DFT results

Re-substituted 2H-WSe2 (P63/mmc, 2% of W replaced, N_Re = 3.2×10²⁰ cm⁻³), bulk layered crystal, periodic array of neutral dopants, at the undoped r2SCAN+rVV10 lattice, site symmetry mm2
functional: r²SCAN+rVV10
remark: not checked against measurements; another form is close in energy, and other methods may prefer it
mean nearest-neighbour distance of rhenium: 2.518 Å
min. NN distance of Re: 2.483 Å
largest first-shell Re–neighbor separation: 2.535 Å
distance of Re from the ideal lattice position: 0.16 Å
net magnetisation per impurity atom: 0.99 μ_B
average bond length of the replaced host atom before doping: 2.533 Å

In-Ga-Zn oxide (amorphous, 4:1:1 metal atomic ratio), O atom (neighbours Ga at 1.86 Å (which has 4 O), In at 2.06 Å (6 O), In at 2.17 Å (6 O); 3.73 Å from the defect) at an O vacancy with one H 4.1 Å away (charge -1; as H on metal; the missing O was bonded to 3 In and 1 Ga; the metals nearest to the vacant site are In at 1.6 Å, In at 1.7 Å, In at 2.5 Å, In at 3.3 Å and In at 3.4 Å)
functional: r²SCAN
remark: not checked against measurements; a learned potential made the glass; it may ionize in a larger cell; metals trap two of the electrons, and in HSE06 such forms are almost never as stable as charge +1; without the cell's charged background, about 0.2 eV higher per unit of positive charge; with the core hole its sign may differ
O 1s binding energy shift in the initial-state approximation, relative to the O mean in the pristine film: -0.55 eV
O 1s BE shift (initial state only, same atom, defective minus pristine): -0.92 eV

non-crystalline As2Se3, one H2 molecule, diffusion bottleneck in a single cell, its center 2.31 Å from the closest atom of the guest-free glass, closest contact d(H–Se) = 2.45 Å
functional: transition-state theory on r²SCAN+rVV10
remark: not checked against measurements; a learned potential made the glass; a lower path may be missing; uncertain by an order of magnitude or more; a real film may be far more permeable
log10 of that cell's dilute-gas permeability in mol/(m s Pa) at 25 °C: -23.0
log10 of that cell's dilute-gas permeability in mol/(m s Pa) at 200 °C: -19.3
log10 of that cell's dilute-gas permeability in mol/(m s Pa) at 400 °C: -17.4

In-Ga-Zn oxide (amorphous, 1:1:2 metal atomic ratio), O vacancy holding one H (charge 0; as H on metal; the missing O was bonded to 2 In and 2 Zn; nearest metals In at 2.0 Å, Zn at 2.1 Å, In at 2.2 Å, Zn at 2.2 Å and Zn at 3.5 Å)
functional: LAK on r²SCAN geometries
remark: not checked against measurements; a learned potential made the glass; this form is never the stable one in HSE06
standard deviation of the full EPR spectrum due to In, Ga and H hyperfine splittings: 628.6 mT
RMS field spread σB of the whole In, Ga and H EPR hyperfine pattern about its center of gravity (largest single-nucleus contribution excluded): 25.0 mT
spin PR (fraction of the ~160-atom supercell): 0.031

gas-phase dissociation Ti(OMe)4(AsH3) → Ti(OMe)4 + AsH3
functional: B2GP-PLYP-D3(BJ)//ωB97X-D3(BJ)
remark: not checked against measurements
bond dissociation energy D_0: 0.16 eV

In-site-doped In2O3 (Ia-3) with [Re]/([Re] + [In]) = 3.12% (9.5×10²⁰ cm⁻³), neutral dopant in a periodic supercell, site coordinated by 6 O, undoped r2SCAN lattice parameters, site symmetry -3, without SOC
functional: TASK on r²SCAN geometries
remark: the same calculation in HSE06 missed its lab check
Fermi energy measured from the top of the valence band: 3.794 eV
blue shift of the absorption edge: 1.134 eV
conduction-electron optical mass m_opt: 0.410 m0
ωp (unscreened): 1.79 eV

pristine Mo(110), band of the Mo-N stretch of NH2 bonded to Mo and N (mixed with the skeletal bend at NH bonded to two Mo and N; antisymmetric Mo-N stretch of NH bonded to two Mo and N; one mode per cell) at the reacting site after the step N2H4 → NHNH2* + H* (N2H4 dissociates at a bond to H), lateral cell size 1.1 nm²
functional: r²SCAN+rVV10
remark: such values missed their lab check in r2SCAN+rVV10; the product may have lower forms
ν̃_harm: 405 1/cm
harmonic wavenumber after deuteration (H → D): 369 1/cm

GaN (gallium(III) nitride), tantalum at an interstitial site (Ta_i), μ_tot(q = +5) = 0 μB, μ_tot(q = +4) = 1 μB
functional: HSE06 + one-dimensional multiphonon theory
remark: the same atoms are lower as another defect; an unsure charge correction; from an extrapolated curve; other routes probably dominate; such values missed their lab check badly, and real capture can be far faster
direct non-radiative multiphonon capture cross-section for electrons at 300 K, defect initially in charge state +5: 8.1e-23 cm²
direct non-radiative multiphonon capture cross-section for electrons at 150 K, defect initially in charge state +5: 3.5e-24 cm²
direct non-radiative multiphonon capture cross-section for electrons at 450 K, defect initially in charge state +5: 1.8e-21 cm²
electron capture coefficient Cn at 300 K by direct multiphonon capture, initial charge state +5: 2.1e-15 cm³/s
Eσ for electron capture near 300 K, initial charge state q = +5: 0.17 eV

clean rhodium (111) surface, ordered monolayer of the carboxylic acid C11H5F17O2 (R-COOH → RCOO* + ½ H2, R = 1H,1H,2H,2H-perfluorodecyl), 2.3 molecules/nm², 1 per cell
functional: rev-vdW-DF2
remark: not checked against measurements
monolayer formation energy per molecule from the uncoated substrate and the vapor (negative values favorable): -1.36 eV
reaction energy per unit area relative to the uncoated surface and gas-phase molecules (negative = favorable): -3.1 eV/nm²
bare-substrate work function: 5.46 eV

dissociation of adsorbed HCOOH into adsorbed CHOH and O on CO-precovered Ir(111) (3.9 CO per nm²), simulation cell of 1.03 nm² in the surface plane
functional: harmonic transition-state theory on RPBE//rev-vdW-DF2
log10 kb (s⁻¹ per site, unit coverages) at 300 °C: 5.4
log₁₀ of the reaction probability per gas-surface collision at 300 °C, without blocking by the layer: -17.9

monoclinic zirconium oxide (P2_1/c, #14), carbon-nitrogen pair (CO–NO), charge +2, spin 1/2, on the O site with 3 Zr at a mean 2.09 Å and the O site with 3 Zr at a mean 2.09 Å, about C1 symmetry, nucleus: O with 4 Zr at 2.13 to 2.29 Å, 2.61 Å from the atom with the most spin
functional: DD-PBE0 on HSE06 geometries
isotropic ¹⁷O hyperfine constant A_iso: -11.3 MHz
axial component of the ¹⁷O hyperfine tensor, (A∥ − A_iso)/2: -2.46 MHz
oxygen-17 quadrupole coupling constant (QCC): -0.93 MHz
integrated spin magnetization in the atom's Voronoi volume: 0.020 electrons

PtAl2 (Fm-3m), free-standing 0.63 nm thick (110) film, 3 atomic layers, 300 K, current along [001]
functional: PBEsol on rescaled r²SCAN geometries
remark: not checked against measurements
Sharvin conductance per unit width with EF shifted by -0.2 eV: 5.50 G₀/nm
Sharvin conductance per unit width with EF shifted by -0.1 eV: 6.64 G₀/nm
Sharvin conductance per unit width with EF shifted by +0.1 eV: 6.55 G₀/nm
Sharvin conductance per unit width with EF shifted by +0.2 eV: 5.62 G₀/nm

a-In-Zn-O (cation ratio In:Zn = 1:5), O atom (bonded to 4 Zn; 2.49 Å from the defect) at an O vacancy holding one H (charge -1; as H on metal; the missing O was bonded to 4 Zn; nearest metals Zn at 1.9 Å, Zn at 1.9 Å, Zn at 2.0 Å, Zn at 2.5 Å and In at 3.0 Å)
functional: r²SCAN
remark: such values missed their lab check; a learned potential made the glass; it may ionize in a larger cell; metals trap two of the electrons, and in HSE06 such forms are almost never as stable as charge +1
oxygen-17 quadrupolar coupling C_Q: 1.67 MHz
ηQ: 0.16

N adsorbed on clean InP(110), coverage 1.4 nm⁻², removal of one surface atom as In(g), lateral cell area of 1.47 nm²
functional: r²SCAN+rVV10
remark: not checked against measurements; a rebuilt layer, which a real surface needn't reach; an upper bound; this coverage is unstable against its neighbours, or a lower structure was missed
removal energy at the easiest site found, with any ligands taken from the surface: 3.04 eV

rhombohedral perovskite lanthanum aluminum oxide, niobium dopant on an aluminum site (NbAl)
functional: r²SCAN
d_min(Nb–O), q = -1: 2.08 Å
magnitude of the Nb displacement from its lattice site for defect charge -1: 0.00 Å

4H-silicon carbide (P6_3mc, #186), phosphorus-scandium pair (PC–ScSi), 4H polytype, charge +1, spin 1/2, on the quasi-cubic site of C and the quasi-cubic site of Si, about Cs symmetry, nucleus: Si with 4 C at 1.87 to 1.89 Å, 4.48 Å from the atom with the most spin, mean of 2 alike
functional: HSE06
integrated spin magnetization in the atom's Voronoi volume: 0.011 electrons
PAW-sphere s spin population of the atom: 0.001 electrons
p-orbital spin population in the atom's PAW sphere: 0.006 electrons
d contribution to the site's PAW-sphere spin magnetisation: 0.002 electrons